compound	case	method	remark	result
(10-12)[1-210] symmetric tilt grain boundary in hcp Os	-	RPBE	not checked against measurements	work of separation 5.59 J/m²
Nb at an Ti site in a-TiN	unweighted average over sites	r2SCAN	not checked against measurements; a learned potential made the glass; sites were chosen for an easy hop of the host's atom	barrier to hop into a neighbouring Ti vacancy 2.16 eV
amorphous Si3N4 with 4.3 NH2 and 4.3 NH per nm²	reaction NH2* + toluidine → C7H8N* + NH3 (toluidine = p-toluidine), 1.16 nm² cell, gas at 10 Pa	transition-state theory on ωB97M-V//r²SCAN+rVV10	r2SCAN+rVV10 missed its lab check on sticking probabilities; crowded by its periodic images; its edge-sharing tetrahedra may be unusually reactive; one patch of a glass that a learned potential made; the slab has a lower form; with estimated vibrations	log10 of the net rate per site in s⁻¹, ignoring competing reactions (150 °C) -14.8; log10 of the net rate per site in s⁻¹, ignoring competing reactions (250 °C) -12.3; log10 of the net rate per site in s⁻¹, ignoring competing reactions (350 °C) -10.6; log10 of the net rate per site in s⁻¹, ignoring competing reactions (450 °C) -9.4
Ru (0001), bare	reaction MoCp2H2 → MoH(C5H5)2* + H* (MoCp2H2 = bis(cyclopentadienyl)dihydridomolybdenum), 1.01 nm² supercell	RPBE//r²SCAN+rVV10	not checked against measurements; a structure isn't fully relaxed	reaction energy (from the separated reactants to the adsorbed products) -0.19 eV